{"formula": "orthorhombic Ga1 La6 Si2", "sg": "Immm", "xc": "r²SCAN", "interband imaginary permittivity ε″ at 0.5 eV": 64, "interband imaginary permittivity ε″ at 0.75 eV": 46, "interband imaginary permittivity ε″ at 1 eV": 38, "interband imaginary permittivity ε″ at 1.25 eV": 36, "interband imaginary permittivity ε″ at 1.5 eV": 28, "interband imaginary permittivity ε″ at 2 eV": 22}
{"formula": "cubic Fe2 Sn1 Ta1", "sg": "Fm-3m", "xc": "r²SCAN", "interband imaginary permittivity ε″ at 0.5 eV": 29, "interband imaginary permittivity ε″ at 0.75 eV": 24, "interband imaginary permittivity ε″ at 1 eV": 23, "interband imaginary permittivity ε″ at 1.25 eV": 21, "interband imaginary permittivity ε″ at 1.5 eV": 22, "interband imaginary permittivity ε″ at 2 eV": 20}
{"formula": "Ga3Sn4", "sg": "C2/m", "xc": "r²SCAN", "interband imaginary permittivity ε″ at 3 eV": 3.3, "interband imaginary permittivity ε″ at 5 eV": 3.5}
{"formula": "tetragonal Ca4 P1 Si1", "sg": "I41/amd", "xc": "r²SCAN", "interband imaginary permittivity ε″ at 0.5 eV": 0.61, "interband imaginary permittivity ε″ at 0.75 eV": 0.19, "interband imaginary permittivity ε″ at 1 eV": 0.08, "interband imaginary permittivity ε″ at 1.25 eV": 0.25, "interband imaginary permittivity ε″ at 1.5 eV": 2.2, "interband imaginary permittivity ε″ at 2 eV": 3.9}
{"formula": "Rh5Pt3", "sg": "Cmmm", "xc": "r²SCAN", "interband imaginary permittivity ε″ at 3 eV": 14, "interband imaginary permittivity ε″ at 5 eV": 3.9}
{"formula": "Ni12SnB5", "sg": "Immm", "xc": "r²SCAN", "interband imaginary permittivity ε″ at 3 eV": 9.4, "interband imaginary permittivity ε″ at 5 eV": 7.7}
{"formula": "K2Mg5In3", "sg": "I4/mmm", "xc": "r²SCAN", "interband imaginary permittivity ε″ at 3 eV": 7.4, "interband imaginary permittivity ε″ at 5 eV": 1.1}
{"formula": "tetragonal Al2 Pt5 Y1", "sg": "I4/mmm", "xc": "r²SCAN", "interband imaginary permittivity ε″ at 3 eV": 18, "interband imaginary permittivity ε″ at 5 eV": 7.8}
{"formula": "cubic Cu1 Pt1 Si1", "sg": "F-43m", "xc": "r²SCAN", "interband imaginary permittivity ε″ at 0.5 eV": 68, "interband imaginary permittivity ε″ at 0.75 eV": 33, "interband imaginary permittivity ε″ at 1 eV": 27, "interband imaginary permittivity ε″ at 1.25 eV": 13, "interband imaginary permittivity ε″ at 1.5 eV": 6.0, "interband imaginary permittivity ε″ at 2 eV": 2.8}
{"formula": "orthorhombic Ga1 Rb1 Sn1 Te3", "sg": "Cmcm", "xc": "r2SCAN+rVV10", "interband imaginary permittivity ε″ at 0.5 eV": 7.6, "interband imaginary permittivity ε″ at 0.75 eV": 4.4, "interband imaginary permittivity ε″ at 1 eV": 3.8, "interband imaginary permittivity ε″ at 1.25 eV": 1.8, "interband imaginary permittivity ε″ at 1.5 eV": 1.5, "interband imaginary permittivity ε″ at 2 eV": 6.0}
{"formula": "CaZn5Al2", "sg": "Immm", "xc": "r²SCAN", "interband imaginary permittivity ε″ at 0.5 eV": 55, "interband imaginary permittivity ε″ at 0.75 eV": 47, "interband imaginary permittivity ε″ at 1 eV": 46, "interband imaginary permittivity ε″ at 1.25 eV": 32, "interband imaginary permittivity ε″ at 1.5 eV": 26, "interband imaginary permittivity ε″ at 2 eV": 23}
{"formula": "YZrAs2", "sg": "P4/mmm", "xc": "r²SCAN", "interband imaginary permittivity ε″ at 0.5 eV": 8.0, "interband imaginary permittivity ε″ at 0.75 eV": 5.6, "interband imaginary permittivity ε″ at 1 eV": 6.8, "interband imaginary permittivity ε″ at 1.25 eV": 8.0, "interband imaginary permittivity ε″ at 1.5 eV": 8.5, "interband imaginary permittivity ε″ at 2 eV": 8.1}
{"formula": "monoclinic Ba1 In11 Mg1", "sg": "C2/m", "xc": "r²SCAN", "interband imaginary permittivity ε″ at 0.5 eV": 151, "interband imaginary permittivity ε″ at 0.75 eV": 114, "interband imaginary permittivity ε″ at 1 eV": 91, "interband imaginary permittivity ε″ at 1.25 eV": 59, "interband imaginary permittivity ε″ at 1.5 eV": 41, "interband imaginary permittivity ε″ at 2 eV": 23}
{"formula": "orthorhombic Nb1 Ru1 Si1", "sg": "Pnma", "xc": "r²SCAN", "interband imaginary permittivity ε″ at 0.5 eV": 37, "interband imaginary permittivity ε″ at 0.75 eV": 32, "interband imaginary permittivity ε″ at 1 eV": 38, "interband imaginary permittivity ε″ at 1.25 eV": 37, "interband imaginary permittivity ε″ at 1.5 eV": 30, "interband imaginary permittivity ε″ at 2 eV": 26}
{"formula": "orthorhombic Pd2 Tl1", "sg": "Pnma", "xc": "r²SCAN", "interband imaginary permittivity ε″ at 0.5 eV": 42, "interband imaginary permittivity ε″ at 0.75 eV": 34, "interband imaginary permittivity ε″ at 1 eV": 43, "interband imaginary permittivity ε″ at 1.25 eV": 39, "interband imaginary permittivity ε″ at 1.5 eV": 27, "interband imaginary permittivity ε″ at 2 eV": 16}
{"formula": "Y2Ag2Zn15", "sg": "R-3m", "xc": "r²SCAN", "interband imaginary permittivity ε″ at 0.5 eV": 128, "interband imaginary permittivity ε″ at 0.75 eV": 61, "interband imaginary permittivity ε″ at 1 eV": 42, "interband imaginary permittivity ε″ at 1.25 eV": 31, "interband imaginary permittivity ε″ at 1.5 eV": 24, "interband imaginary permittivity ε″ at 2 eV": 19}